- amorphous InGaZnO4 (cooled at 3 K/ps), O atom (bonded to 1 In, 1 Ga and 1 Zn; to 1 In, 1 Ga and 2 Zn without the defect; 2.71 Å from the defect) at an O vacancy (charge +2; the missing O was bonded to 1 In, 2 Ga and 1 Zn; nearest metals In at 2.2 Å, Zn at 2.4 Å, Ga at 2.5 Å, Ga at 2.8 Å and In at 3.1 Å): DFT (r2SCAN) (remark: not checked against measurements; a learned potential made the glass; without the cell's charged background, about 0.2 eV higher per unit of positive charge; with the core hole its sign may differ) O 1s binding energy shift without final-state effects, relative to the O average in the defect-free film 0.23 eV, initial-state ΔBE(O 1s) vs. the same atom without the defect 0.20 eV